1. GaSe, atomically thin sheet, -0.5% uniaxial strain along a shortest lattice vector: HSE06@PBE CBM depth below vacuum 3.65 eV